r2SCAN+rVV10 predicts that the etch step (*Ge)GeF3 + HF(g) → *GeH + GeF4(g) (HF breaking the last Ge-Ge back bond; once the site has reacted with 2 F2) on (2×1)-reconstructed Ge(100) surface with each dimer atom capped by a single F (1.28 nm² supercell) (remark: its k-points omit Γ, so the gap may be too wide) has a theoretical pre-reaction bandgap of the thin slab with surface states of 1.44 eV and a theoretical band gap of the thin slab at the transition state, including surface states of 1.44 eV.
HSE06-D3(BJ)//r2SCAN+rVV10 gives the etch step CH2F2(g) → CH2F (on 1 Si) + F (on 1 Si) (CH2F2 breaking its C-F bond) on clean Si(100)-p(2×2) with asymmetric dimers (1.18 nm² supercell) (remark: its k-points omit Γ, so the gap may be too wide) a theoretical pre-reaction bandgap of the thin slab with surface states of 0.80 eV, a highest occupied orbital energy of the initial slab on the absolute vacuum scale of -5.51 eV, a slab conduction band minimum (CBM) including surface states, relative to vacuum, before reaction of -4.71 eV and a theoretical band gap of the thin slab at the transition state, including surface states of 0.86 eV.
HSE06-D3(BJ)//r2SCAN+rVV10 gives the etch step (*O)2SiF2 + HF(g) + NH3(g) → (*O)SiF3 + *OH + NH3(g) (HF breaking the Si-O back bond, with NH3 as the proton's relay; once the site has reacted with 1 HF) on F-terminated α-cristobalite SiO2(101) (4.9 F nm⁻²) (1.63 nm² supercell) a theoretical pre-reaction bandgap of the thin slab with surface states of 8.18 eV, a highest occupied orbital energy of the initial slab on the absolute vacuum scale of -10.2 eV, a slab conduction band minimum (CBM) including surface states, relative to vacuum, before reaction of -2.02 eV, a theoretical E_g (thin slab with surface states, after the step, any gaseous product desorbed) of 7.94 eV, a top of the slab's occupied states relative to vacuum at the end of the step, with any evolved gas removed of -9.91 eV and a lowest unoccupied energy level of the slab relative to vacuum after the reaction step and removal of any gaseous product of -1.97 eV.
HSE06-D3(BJ)//r2SCAN+rVV10 predicts that the reaction Si2Cl6(g) + H* → SiCl3* + SiHCl3(g) (exchange with a surface group; the two bonds swap partners) at a surface Ge atom next to Si on H:Si(001)-2×1 (2.36 nm² surface cell) (remark: its k-points omit Γ, so the gap may be too wide) has a theoretical pre-reaction bandgap of the thin slab with surface states included of 2.42 eV, a top of the slab's occupied states referenced to vacuum before the step of -5.61 eV, a lowest unoccupied orbital energy of the unreacted slab on the vacuum scale of -3.20 eV, a theoretical thin-slab band gap including surface states at the transition state of 1.91 eV, a theoretical post-reaction bandgap of the thin slab with surface states included and any volatile product desorbed of 2.41 eV and a highest occupied orbital energy E_HOMO of the reacted slab (vacuum level at zero, any gaseous product desorbed) of -5.78 eV.
HSE06-D3(BJ)//r2SCAN+rVV10 predicts that the etch step (*N)2(*NH)Si(OH) + HF(g) + HF(g) → (*N)2SiF(OH)···*NH2 + HF(g) (HF adding across the Si-N back bond (to *NH), with a second HF as the proton's relay) on β-phase Si3N4 (0001) surface functionalized with OH at 6.0 groups/nm² and NH at 6.0 groups/nm² (1.50 nm² supercell) (remark: one edge is a state of the slab's back; the surface is metastable, as it has a lower form) has a theoretical pre-reaction bandgap of the thin slab with surface states of 5.02 eV, a highest occupied orbital energy of the initial slab on the absolute vacuum scale of -7.26 eV, a slab conduction band minimum (CBM) including surface states, relative to vacuum, before reaction of -2.24 eV, a theoretical E_g (thin slab with surface states, after the step, any gaseous product desorbed) of 5.02 eV, a top of the slab's occupied states relative to vacuum at the end of the step, with any evolved gas removed of -6.86 eV and a lowest unoccupied energy level of the slab relative to vacuum after the reaction step and removal of any gaseous product of -1.84 eV.
HSE06-D3(BJ)//r2SCAN+rVV10 predicts that the etch step *AlCl2 + HCl(g) → *AlCl2-Cl + H (on 1 N) (HCl splitting its H-Cl bond; once the site has reacted with 2 HCl) on clean (10-10) facet of AlN (0.93 nm² supercell) (remark: the reference surface relaxed to a lower form; the saddle covers only a later part of the step; the site starts with other ligands than the equation's) has a theoretical band gap of the thin slab at the transition state, including surface states of 3.47 eV.
HSE06-D3(BJ)//r2SCAN+rVV10 gives the etch step (*Br)2(*O)3AlBr → the surface without it + AlBr3(g) (AlBr3 leaving; once the site has reacted with 3 HBr) on bare α-Al2O3(0001) (1.37 nm² cell) a theoretical pre-reaction bandgap of the thin slab with surface states of 5.06 eV, a highest occupied orbital energy of the initial slab on the absolute vacuum scale of -7.49 eV and a slab conduction band minimum (CBM) including surface states, relative to vacuum, before reaction of -2.43 eV.